Computed values

Formula; Symmetry; Case; Method; Result; measured
MoSiC2; P3m1; uniaxial strain ε = +3% along [0001]; DFT (PBEsol); "electronic DOS in a window of about ±0.2 eV centered on the Fermi energy 0.297 states/eV per atom; ⟨vF⟩ 3.856 10⁵ m/s; strain energy per atom 12.48 meV atom⁻¹; uniaxial stress (tension positive) 11.43 GPa"; -
ordered Cd0.25Zn0.75Te; Amm2; -; PBE+D3; calculated band gap 0.93 eV; -
BN; Fmm2; +2.4% strain along [100], no Poisson relaxation; GW (G₀W₀@PBE); calculated band gap 5.00 eV; unstrained BN (hexagonal, P63/mmc): band gap 5.9 eV
ScTaN2; P63/mmc; -; DFT (PBE); electronic DOS in a window of about ±0.2 eV centered on the Fermi energy 0.016 states/eV per atom; -